First-principles data

| Formula | Symmetry | Case | Theory | Remark | Result |
|---|---|---|---|---|---|
| ZrTiSi4 | F222 | +2.4% uniaxial strain along [100], other dimensions held | PET-OMat-S (machine-learned potential) | - | E_strain 7.193 meV/atom; σ_uniaxial (tensile > 0) 6.000 GPa |
| Al7Co2Cu3Ru2 | P4mm | biaxial ε∥ = +1.6%, (001) plane | PET-OMat-S (machine-learned potential) | - | E_strain 3.886 meV/atom; average in-plane stress (tensile positive) 3.124 GPa |
| KLaO6Ti2 | Amm2 | [100], [001] shear strain component = +1.12% | DFT (PBE) | - | E_strain 0.399 meV/atom; shearing stress (τ) 0.950 GPa |
| Pb4S3Se | Cmmm | +3% biaxial strain in the (001) plane, other dimensions held | HSE06 hybrid DFT | doubtful: it includes the strain energy of another functional's geometry | E_strain 32.74 meV/atom |
| HfPtS4 | - | two-dimensional structure, both in-plane lattice constants changed by +0.5% | rSCAN | - | E_strain 0.373 meV/atom; mean in-plane 2D stress (positive = tensile) 0.453 N/m |
| Hf3N8Sn3 | R-3m | biaxial ε∥ = +1%, (11-20) plane | DFT (PBE) | - | E_strain 3.050 meV/atom; average in-plane stress (tensile positive) 3.517 GPa |
| PtCd2Zn | P4/mmm | +2% uniaxial strain along [001], other dimensions held | optB88-vdW | doubtful | E_strain 3.704 meV/atom |
| Hg2STe | P3m1 | +1% biaxial strain in the (0001) plane | DFT-LDA | - | E_strain 1.424 meV/atom; average in-plane stress (tensile positive) 0.810 GPa |
| AlO6Sc3 | R3 | uniaxial [0001] strain of +1.5% | rigid-ion Morse (force field) | - | E_strain 1.907 meV/atom; σ_uniaxial (tensile > 0) 3.770 GPa |
| CdRbSb | P4/nmm | biaxial ε∥ = +2.4%, (001) plane | PET-OMAD-S+D3(BJ) (machine-learned potential) | - | E_strain 5.271 meV/atom; average in-plane stress (tensile positive) 1.094 GPa |
| TaW4GeSi9 | I4mm | +1% biaxial strain in the (001) plane, other dimensions held | PET-OMAD-S (machine-learned potential) | - | E_strain 4.033 meV/atom; average in-plane stress (tensile positive) 4.605 GPa |
| In3AlP4 | Amm2 | -1% uniaxial strain along [010] | PET-MAD-S 1.6 (machine-learned potential) | - | E_strain 0.711 meV/atom; σ_uniaxial (tensile > 0) -0.931 GPa |